{"formula": "VNi3Te8", "case": "ultrathin sheet", "xc": "DFT (PBEsol)", "remark": "not the ground state", "a [Å]": 3.630, "unit cell dimension b [Å]": 12.38, "mean NN distance [Å]": 2.546, "out-of-plane distance between the outermost atoms [Å]": 3.339, "shortest Ni–X distance (X in the first shell) [Å]": 2.511, "maximum first-shell Ni–neighbour separation r_max [Å]": 2.573}